{"compound": "low-density non-crystalline InGaZnO4 (mass density 5.53 g/cm³)", "system": "Ga atom (bonded to 4 O; 3.33 Å from the defect) at an O vacancy holding one H (charge -1; as H on metal; the missing O was bonded to 1 In and 2 Zn; nearest metals Zn at 1.2 Å, In at 1.9 Å, Zn at 2.1 Å, Ga at 3.1 Å and Zn at 3.7 Å)", "method": "LAK on r²SCAN geometries", "remark": "such values missed their lab check; a learned potential made the glass; metals trap two of the electrons, and in HSE06 such forms are almost never as stable as charge +1; includes a lasting rearrangement of the glass; the sign means little, as η is near 1", "nuclear quadrupole coupling constant C_Q of ⁷¹Ga [MHz]": -13.3}